First-principles data

| Crystal | Symmetry | Case | Method | Remark | Result |
|---|---|---|---|---|---|
| Ni2Al3 | P-3m1 | stoichiometric crystal | r²SCAN + transition-state theory with r²SCAN vibrations | this method missed its lab check on diffusion in compounds; leaves out a mechanism that could be faster; a lower path may exist | E$_a$ of Al net-transport diffusivity (not tracer) at 300 °C, ∥ c 3.94 eV; log10 of the mass-transport (non-tracer) diffusion coefficient of Al along the c axis in cm²/s at 100 °C -53.8; log10 of the mass-transport (non-tracer) diffusion coefficient of Al along the c axis in cm²/s at 300 °C -35.3; log10 of the mass-transport (non-tracer) diffusion coefficient of Al along the c axis in cm²/s at 400 °C -30.1; pre-exponential factor of the net-transport (non-tracer) diffusion coefficient of Al along the c axis 0.2 cm²/s; activation volume for net-transport (non-tracer) diffusion of Al along the c axis 0.65 atomic volumes |
| formation of Ta(HCl)(NH$_2$)* from Ta(NH$_3$)Cl* on the N-terminated (10$\bar{1}$1) facet of ε-phase TaN | - | - | r²SCAN+rVV10//rev-vdW-DF2 | this method puts whole depositions too far uphill | ΔE$_r$ (each adsorbed species calculated separately) 1.68 eV |